Q: What does r2SCAN give for RuCo in Pm-3m?
A: The magnetization M is 1.73 μ_B/atom.

Q: What does PBE give for CuMnSb in I-4m2 (+2% uniaxial strain along [001], other dimensions held)?
A: The magnetization M is 0.00 μ_B/atom.

Q: What does LDA give for CrVS4 in P-6m2 (+1.5% biaxial strain in the (0001) plane)?
A: The magnetization M is 0.00 μ_B/atom.

Q: What does PBE give for La2NiMnS6 in Fm-3m (at 2.5 GPa)?
A: The magnetization M is 0.34 μ_B/atom.

Q: What does LDA give for CrTiCN in P4/mmm?
A: The magnetization M is 0.00 μ_B/atom.

Q: What does WC give for Nb2RhCoAl4 in R-3m (at 12 GPa)?
A: The magnetization M is 0.55 μ_B/atom.

Task: estimate the r2SCAN result for Ag4MnNi3O8 in R-3m.
Answer: magnetization M 0.44 μ_B/atom

Q: What does r2SCAN give for Pb2BiVO6 in P4/mmm (remark: not the ground state)?
A: The magnetization M is 0.11 μ_B/atom.

Q: What does LDA give for HfVO4 in Pmc2_1 (+1% uniaxial strain along [001])?
A: The magnetization M is 0.14 μ_B/atom.

Task: estimate the PBE result for MnFePtNi9 in P4mm.
Answer: magnetization M 1.00 μ_B/atom

Q: What does r²SCAN+rVV10 give for VWN2Se2 in P4/mmm?
A: The magnetization M is 0.29 μ_B/atom.

Q: What does HSE06 give for iron monosilicide in Fm-3m (remark: not the ground state)?
A: The magnetization M is 1.45 μ_B/atom.
When FeSi (phase not stated) is measured, the saturation moment per atom is 0.1 μB (5 K, disordered alloy, per Fe atom, magnetisation measurements).

Q: What does PBEsol give for HfVN2 in P4/mmm (remark: doubtful)?
A: The magnetization M is 0.15 μ_B/atom.

Q: What does PBEsol give for Li3FeN2 in Ibam (-2.4% uniaxial strain along [010])?
A: The magnetization M is 0.10 μ_B/atom.

Q: What does HSE06 give for a sheet of MnI2 (on the lattice of MgI2)?
A: The magnetization M is 1.67 μ_B/atom.

Task: estimate the PBE+D3(BJ) result for WVS2Se2 in P-6m2.
Answer: magnetization M 0.12 μ_B/atom

Q: What does PBEsol give for MnTi2O4 spinel?
A: The magnetization M is 0.53 μ_B/atom.

Q: What does r2SCAN give for Ba2Mg2NiF10 in C2/m?
A: The magnetization M is 0.13 μ_B/atom.

Q: What does rev-vdW-DF2 give for NbMo2ReS8 in P3m1 (-3% biaxial strain in the (0001) plane)?
A: The magnetization M is 0.00 μ_B/atom.

Q: What does PBE give for AuNi2 in I4/mmm (spins alternating (100) planes)?
A: The magnetization M is 0.00 μ_B/atom.

Q: What does LDA give for K2CoPdF6 in P4/mmm (remark: doubtful: a missing or small moment may come from starting with too little spin, or none)?
A: The magnetization M is 0.26 μ_B/atom.

Task: estimate the vdW-DF2 result for Fe3Co4PtPd4 in Pmm2 (-2.25% biaxial strain in the (010) plane, other dimensions held).
Answer: magnetization M 1.41 μ_B/atom

Q: What does r2SCAN give for KRuHf2O6 in C2/m?
A: The magnetization M is 0.10 μ_B/atom.

Q: What does r2SCAN give for V2Se5 in Pbam (at 3 GPa)?
A: The magnetization M is 0.31 μ_B/atom.

Task: estimate the AM05 result for NaTiNBr in R3m (+3% biaxial strain in the (0001) plane).
Answer: magnetization M 0.25 μ_B/atom

Task: estimate the PBEsol result for TiV2NbO8 in Cmmm (-1.5% biaxial strain in the (001) plane, other dimensions held).
Answer: magnetization M 0.25 μ_B/atom

Q: What does PBEsol give for MnCdSn2O6 in R3?
A: The magnetization M is 0.50 μ_B/atom.

Task: estimate the PBE result for MnFeAlSb in P2_1 (+3% uniaxial strain along [001]).
Answer: magnetization M 0.86 μ_B/atom

Task: estimate the PBE result for PtNi5 in Pmmm (-1% uniaxial strain along [001]).
Answer: magnetization M 0.60 μ_B/atom

Task: estimate the r2SCAN result for SrFe2Si2O8 in P-3.
Answer: magnetization M 0.00 μ_B/atom

Q: What does PBE give for Cr5FeSe3Te3 in P3m1?
A: The magnetization M is 1.49 μ_B/atom.

Q: What does PBE give for AgCo in R-3m?
A: The magnetization M is 0.86 μ_B/atom.